| crystal | space group | method | bulk modulus B_0 [GPa] |
|---|---|---|---|
| NaTaPd6 | Pmmn | DFT (r2SCAN) | 139 |
| lanthanum osmium iridium silicide (La₁₀Os₇Ir₃Si₁₀) | Pmm2 | DFT (r2SCAN) | 76 |
| bismuth niobium oxide (BiNb₂O₆) | Pnma | DFT (r2SCAN) | 103 |
| ordered Cu₃Sb₀.₂₅As₀.₇₅ | R3c | DFT (r2SCAN) | 106 |
| PdCu₂Al₃ intermetallic | P3̄m1 | DFT (r2SCAN) | 150 |
| Ga₃Al₂O₁₀As | R3̄ | r2SCAN+rVV10 | 145 |
| K4Bi3SbO12 | P-1 | DFT (r2SCAN) | 65 |
| DyLiOF₂ | Cmcm | DFT (r2SCAN) | 90 |
| α-dibismuth trimolybdenum dodecaoxide | - | DFT (r2SCAN) | 53 |
| ordered Hg₀.₅Zn₀.₅Te | I4̄2d | r2SCAN+rVV10 | 48 |
| manganese gallium nitride (MnGaN₂) | P4̄m2 | DFT (r2SCAN) | 178 |
| Zr₃Sr₆O₁₀S₂ | P2₁/c | DFT (r2SCAN) | 104 |
| CoNiSi2 | P21 | DFT (PBEsol) | 226 |
| lutetium magnesium zirconium nitride (Lu₂MgZrN₄) | I4/mmm | DFT (r2SCAN) | 191 |
| yttrium iridium hydride (YIrH₆) | R3̄m | DFT (r2SCAN) | 85 |
| thallium magnesium rhodium oxide (Tl₂MgRh₃O₈) | P6₃/mmc | DFT (r2SCAN) | 68 |